formula & case & functional & remark & result \\
\hline
a-In–Ga–Zn–O with cation ratio In:Ga:Zn = 2:3:1 & Ga atom (bonded to 5 O; 3.07 Å from the defect) at an O vacancy (charge +2; the missing O was bonded to 1 In and 2 Ga; nearest metals Ga at 2.0 Å, In at 2.0 Å, Ga at 3.0 Å, Ga at 3.1 Å and Ga at 3.5 Å) & HSE06 on r2SCAN geometries & such values missed their lab check; a learned potential made the glass & nuclear quadrupole coupling constant C_Q of ⁷¹Ga -12.2 MHz \\
gallium zinc oxide (amorphous, 5 Ga per 1 Zn) & Ga atom (with a share of the trapped electrons; neighbours O at 1.88, 1.94 and 2.08 Å; nearest metal Ga at 2.38 Å; 4.11 Å from the defect) at interstitial H (charge -1; as a hydroxyl; nearest metals Ga at 2.4 Å, Ga at 2.5 Å, Ga at 2.9 Å, Ga at 3.0 Å and Ga at 3.2 Å) & LAK on r2SCAN geometries & such values missed their lab check; a learned potential made the glass; metals trap two of the electrons; includes a lasting rearrangement of the glass & nuclear quadrupole coupling constant C_Q of ⁷¹Ga -35.4 MHz; quadrupolar asymmetry parameter η$_{Q}$ 0.49 \\
indium gallium oxide (amorphous, 1 In per 5 Ga) & Ga atom (bonded to 4 O; 3.52 Å from the defect) at an O vacancy holding one H (charge -1; as H on metal; the missing O was bonded to 1 In and 2 Ga; nearest metals In at 1.9 Å, Ga at 2.0 Å, Ga at 2.8 Å, Ga at 3.5 Å and Ga at 3.6 Å) & LAK on r2SCAN geometries & such values missed their lab check; a learned potential made the glass; it may ionize in a larger cell; metals trap two of the electrons, and in HSE06 such forms are almost never as stable as charge +1 & nuclear quadrupole coupling constant C_Q of ⁷¹Ga 16.2 MHz \\
a-In–Ga–Zn–O with cation ratio In:Ga:Zn = 1:4:1 & Ga atom (bonded to 5 O; to 6 O without the defect; 3.73 Å from the defect) at an O vacancy (charge 0; the missing O was bonded to 3 In and 1 Ga; nearest metals Ga at 1.6 Å, In at 1.8 Å, In at 2.6 Å, In at 2.7 Å and Ga at 3.2 Å) & LAK on r2SCAN geometries & such values missed their lab check; a learned potential made the glass & nuclear quadrupole coupling constant C_Q of ⁷¹Ga 17.3 MHz \\
gallium zinc oxide (amorphous, 2 Ga per 1 Zn) & Ga atom (neighbours O at 1.86, 1.90 and 1.90 Å; H at 1.55 Å; nearest metal Ga at 2.77 Å; 1.55 Å from the defect) at interstitial H (charge -1; as H on metal; nearest metals Ga at 1.5 Å, Zn at 2.4 Å, Ga at 2.5 Å, Ga at 2.9 Å and Ga at 3.3 Å) & r2SCAN meta-GGA & such values missed their lab check; a learned potential made the glass; usually not the lowest form at this charge & nuclear quadrupole coupling constant C_Q of ⁷¹Ga -27.0 MHz; quadrupolar asymmetry parameter η$_{Q}$ 0.40 \\
amorphous Ga$_{2}$O$_{3}$ (a-Ga$_{2}$O$_{3}$) & Ga atom (bonded to 5 O at 1.90 to 1.96 Å), defect-free, quenched sample 8 & HSE06 on r2SCAN geometries & such values missed their lab check; a learned potential made the glass & nuclear quadrupole coupling constant C_Q of ⁷¹Ga 28.6 MHz \\
indium gallium oxide (amorphous, 1 In per 2 Ga) & Ga atom (bonded to 4 O; 3.26 Å from the defect) at an O vacancy holding two H (charge 0; as two H on metals; the missing O was bonded to 3 Ga; nearest metals Ga at 1.9 Å, Ga at 2.3 Å, Ga at 2.4 Å, Ga at 2.9 Å and Ga at 3.0 Å) & HSE06 on r2SCAN geometries & such values missed their lab check; a learned potential made the glass; the sign means little, as η is near 1 & nuclear quadrupole coupling constant C_Q of ⁷¹Ga 23.0 MHz \\
gallium zinc oxide (amorphous, 1 Ga per 2 Zn) & Ga atom (bonded to 4 O; 3.89 Å from the defect) at interstitial H (charge -1; as H on metal; nearest metals Zn at 1.7 Å, Zn at 1.8 Å, Zn at 1.9 Å, Zn at 2.6 Å and Zn at 3.3 Å) & HSE06 on r2SCAN geometries & such values missed their lab check; a learned potential made the glass; usually not the lowest form at this charge; the sign means little, as η is near 1 & nuclear quadrupole coupling constant C_Q of ⁷¹Ga 12.2 MHz \\
gallium zinc oxide (amorphous, 1 Ga per 1 Zn) & Ga atom (bonded to 4 O; 3.80 Å from the defect) at an O vacancy holding two H (charge 0; as two H on metals; the missing O was bonded to 2 Ga and 1 Zn; nearest metals Ga at 1.8 Å, Ga at 1.9 Å, Zn at 2.4 Å, Zn at 2.6 Å and Ga at 3.4 Å) & HSE06 on r2SCAN geometries & such values missed their lab check; a learned potential made the glass; includes a lasting rearrangement of the glass; the sign means little, as η is near 1 & nuclear quadrupole coupling constant C_Q of ⁷¹Ga -10.1 MHz \\